Simulation summary

[r²SCAN+rVV10] monoclinic K2Pb3I8 in C2/m, monoclinic: mean K Bader volume = 23.0 Å3, mean Pb Bader volume = 26.8 Å3, mean I Bader volume = 54.4 Å3
[r²SCAN+rVV10] triclinic C18H34MnN4O14 in P-1, triclinic: mean N Bader volume = 15.4 Å3, mean H Bader volume = 4.1 Å3, mean Mn Bader volume = 9.9 Å3, mean C Bader volume = 8.8 Å3, mean O Bader volume = 17.4 Å3
[r2SCAN meta-GGA] cubic Sc3BSb in Pm-3m, cubic: mean Sc Bader volume = 12.2 Å3, mean B Bader volume = 20.9 Å3, mean Sb Bader volume = 41.7 Å3
[r2SCAN meta-GGA] Ti3CrB4 in Pm: mean Ti Bader volume = 9.1 Å3, mean Cr Bader volume = 10.8 Å3, mean B Bader volume = 10.3 Å3